[r²SCAN with HSE06 band edges] In contact to CdZnTe2(001) (remark: this method failed a lab check: a barrier's change between two contacts on one III–V crystal; this method failed a lab check: a barrier's change between two nitrides or other such compounds on Si or Ge): electron barrier height = 0.53 eV, hole barrier height = 0.95 eV
[r²SCAN] NiSi2 contact to Si(001), with S segregation: interface energy = 0.75 J/m^2
[r²SCAN+rVV10] Pnma Ni2Si(001) on R3m GeTe(11-20) (remark: this method failed a lab check: work of separation): ideal work of separation = 1.70 J/m^2
[r²SCAN+rVV10] YOF(0001) (rhombohedral oxyfluoride structure) covered by Re(0001): metal–substrate distance = 2.42 angstrom
[r²SCAN+rVV10] Cu(111) on top of CaNb2O4(011) (remark: this method failed a lab check: work of separation): ideal work of separation = 1.73 J/m^2
[r²SCAN+rVV10 with HSE06 band edges] hexagonal CdSe(10-10) contacted by PdTe(10-11) (remark: this method failed a lab check: a barrier's change between two metals on one substrate): electron barrier height = 0.42 eV, hole barrier height = 1.03 eV
[r²SCAN+rVV10 with HSE06 band edges] MoSeS/SnSe2 vdW heterojunction (remark: this method failed a lab check: barrier for holes): valence band offset Ev(SnSe2) − Ev(MoSeS) = -0.227 eV
[r²SCAN+rVV10] LaTe(100) on top of MgSiN2(010) (remark: this method failed a lab check: work of separation): ideal work of separation = 1.04 J/m^2
[r²SCAN+rVV10] P-6m2 WC(11-20) on Pnma NdBO3(100): shortest interatomic distance across the interface = 2.03 angstrom, interface dipole potential = 1.59 eV
[r²SCAN+rVV10] YF3(001) (β-YF3 structure) covered by V(110): metal–substrate distance = 1.98 angstrom
[r²SCAN+rVV10] Cmc21 BaMgF4(010) on R3m MoS2(0001): ideal work of separation = 0.31 J/m^2, shortest interatomic distance across the interface = 2.98 angstrom, interface dipole potential = 0.04 eV
[r²SCAN+rVV10] P63/mmc AuSn(0001) on Fm-3m Xe(111) (remark: this method failed a lab check: work of separation): ideal work of separation = 0.26 J/m^2
[r²SCAN+rVV10] CuInTe2(110)/CuGaTe2(110) (remark: this method missed its lab check): conduction band offset Ec(CuInTe2) − Ec(CuGaTe2) = -0.36 eV
[r²SCAN] amorphous Si0.6Ga0.4O1.8/4H-SiC interface (remark: a learned potential made the glass): gate dielectric density = 2.981 g/cc, electronic contribution to the insulator's dielectric constant = 2.413
[r²SCAN+rVV10] hexagonal NbN(10-10) on top of Sr2Ta2O7(010) (remark: this method failed a lab check: work of separation): ideal work of separation = 0.72 J/m^2
[r²SCAN+rVV10] NdHg(110) on top of ZnO(11-20) (remark: this method failed a lab check: work of separation): ideal work of separation = 1.93 J/m^2
[r²SCAN with HSE06 band edges] TiZn3 contact to AlN(000-1) (remark: this method failed its lab check): electron barrier height = 2.26 eV, hole barrier height = 3.35 eV
[r²SCAN+rVV10] Zn3Mo2O9(001) on top of RbTbSe2(10-14): ideal work of separation = 0.63 J/m^2, shortest interatomic distance across the interface = 2.26 angstrom, interface dipole potential = 0.42 eV
[r²SCAN] Er contact to AlP(110): interface energy = -1.51 J/m^2
[r²SCAN+rVV10 with HSE06 band edges] cubic HfO2(110) contacted by Ta2Te3(20-1) (remark: this method failed a lab check: a barrier's change between two metals on one substrate): electron barrier height = 3.73 eV, hole barrier height = 1.70 eV
[r²SCAN+rVV10] YbIn(110) on top of Mg2Ge(110) (remark: this method failed a lab check: work of separation): ideal work of separation = 1.52 J/m^2
[r²SCAN+rVV10] CuGaTe2(103) on top of AgAlSe2(103): work of separation W_sep = 1.37 J/m^2, shortest interatomic distance across the interface = 2.43 angstrom, interface dipole energy = -0.64 eV
[r²SCAN] VNi2 contact to SiGe(110): interface energy = 0.16 J/m^2
[dielectric-dependent PBE0] amorphous Hf0.9Ca0.1O1.9/InAlAs2 interface (remark: a learned potential made the glass; this method failed its lab check): computed band gap of the dielectric = 6.235 eV
[r²SCAN+rVV10 with HSE06 band edges] WTeS on WSe2: conduction band offset Ec(WTeS) − Ec(WSe2) = -0.839 eV
[r²SCAN+rVV10] BaHfN2(001) on top of SrCN2(01-12): ideal work of separation = 0.71 J/m^2, shortest interatomic distance across the interface = 2.74 angstrom, interface dipole potential = -0.94 eV
[r²SCAN+rVV10] CoGa3(111) on top of SrMg2As2(0001) (remark: this method failed a lab check: work of separation): ideal work of separation = 1.06 J/m^2
[HSE06 + spin-orbit coupling] In0.1875Al0.5Ga0.3125P/AlAs heterojunction, pseudomorphic on GaAs(110): conduction band offset Ec(AlAs) − Ec(In0.1875Al0.5Ga0.3125P) = -0.001 eV, valence band offset Ev(In0.1875Al0.5Ga0.3125P) − Ev(AlAs) = -0.117 eV, computed energy gap of In0.1875Al0.5Ga0.3125P = 2.087 eV, computed energy gap of AlAs = 1.969 eV
[r²SCAN+rVV10] Fm-3m NiSi2(110) on C2/c Y2SiO5(20-1) (remark: this method failed a lab check: work of separation): ideal work of separation = 0.93 J/m^2
[r²SCAN] a-SiO2/largely crystalline HfO2 with a mixed BaO_x–TeO_x layer (50% Ba, 50% Te) (remark: a learned potential made the glass): change in threshold voltage = -1.042 V, added thickness = 3.346 angstrom, energy difference ΔE per cation relative to the parent oxide crystal = -1.113 eV
[r²SCAN+rVV10 with HSE06 band edges] 1L-WS2 contacted by Ru(10-10) (remark: this method failed a lab check: a barrier's change between two contacts, against spectra): electron barrier height = 0.901 eV, hole barrier height = 1.165 eV
[r²SCAN+rVV10] W(110) on ZrSiO4(100) (zircon structure) (remark: this method failed a lab check: a work of adhesion's change between two substrates): ideal work of separation = 1.22 J/m^2, effective work of adhesion min(W_sep, 2γ_metal) = 1.22 J/m^2, equilibrium contact angle = 133 °